[r2SCAN molecular dynamics] initially bare Cu(111), then modified (added H: 18.2 per nm²), recoil ejection of Cu from the surface, kick along the outward normal to the Cu atom, which has 9 Cu-Cu and 3 Cu-H bonds to the surface and lies 0.85 Å below the highest atom, 0.66 nm² cell at 0 K, one trajectory after a recoil of 5.688 eV: magnetic moment within the Cu's atomic spheres (at 126.15 fs) = 0.23 μB, magnetic moment within the Cu's atomic spheres (at 167.95 fs) = 0.30 μB